At the HISS level, a V_Si + 4H complex near the amorphous SiO2/amorphous InGaZnO4 interface (z = 1.8 Å into amorphous SiO2, with z = 0 at interface 1) (remark: one site in one model; includes a wider rearrangement of the stack; not checked against measurements) shows an E_b relative to 4 free H atoms (positive if bound), at fixed charge q = +2 of 16.88 eV, an E_b relative to 4 free H atoms (positive if bound), at fixed charge q = +1 of 17.51 eV, an E_b relative to 4 free H atoms (positive if bound), at fixed charge q = 0 of 18.10 eV, an E_b relative to 4 free H atoms (positive if bound), E_F at the VBM of a-InGaZnO4 of 16.88 eV and an E_b relative to 4 free H atoms (positive if bound), E_F at midgap of a-InGaZnO4 of 17.98 eV.